| compound | space group | system | theory | remark | theoretical band gap [eV] | observed |
|---|---|---|---|---|---|---|
| Cs2HgF4 | I4/mmm | - | DFT-HSE06 | - | 3.8 | - |
| orthorhombic TiPtSi | Pnma | - | DFT-r2SCAN | - | 0.0 | - |
| cubic neodymium dititanate | Fd-3m | - | DFT-HSE06 | 4f levels left out | 4.5 | - |
| triclinic Sr2Ca9O11 | P-1 | - | GW (G0W0@r²SCAN) | - | 6.3 | - |
| tetragonal SrSF | I4/mmm | - | DFT-r2SCAN | - | 2.4 | - |
| rhombohedral HfGe2N4 | R-3m | no spin | r²SCAN+rVV10 | - | 1.6 | - |
| tetragonal RbCaAs | P4/nmm | - | DFT-HSE06 | - | 2.1 | - |
| tetragonal titanium dioxide | P4/nmm | - | r²SCAN+D4 | - | 1.7 | TiO2 (anatase, I41/amd): band gap = 3.2 eV (bulk) |
| orthorhombic CaAl2ThO6 | Pmn2_1 | - | DD-r²SCANH with spin-orbit coupling | - | 7.9 | - |
| CsPb2F5 | I4/mcm | - | DFT-HSE06 | - | 5.3 | - |
| Sr2SF2 | P-3m1 | - | DFT-r2SCAN | - | 3.9 | - |
| tetragonal BaRu2P2 | I4/mmm | - | DFT-r2SCAN | - | 0.0 | - |
| tetragonal Ag2MgF4 | I4/mmm | - | DFT-HSE06 | - | 3.4 | - |
| tetragonal ZnBeTe2 | P-4m2 | - | DFT-HSE06 | - | 2.5 | - |
| hexagonal Bi2Si6O15 | P6_3/m | - | DFT-r2SCAN | - | 5.4 | - |
| monoclinic GeSi2O6 | C2 | - | DFT-r2SCAN | - | 5.6 | - |